DFT results

bare GaAs(110), surface As atom (bonded to 3 Ga, and to Ga of the adsorbate; 0.2 Å below the adsorbate-free surface's top heavy atom) beside intact adsorbed GaEt3, coverage 0.74 per nm²; HSE06 ΔSCF on r2SCAN+rVV10 geometries (remark: its lab check passed, but had no case like this; its calibration, in a metal, may not carry over; at best metastable, as a reacted form is lower); binding energy E$_{b}$ of the arsenic 3d5/2 level with respect to the vacuum level of the surface without adsorbates (calibrated to one measured line): 45.76 eV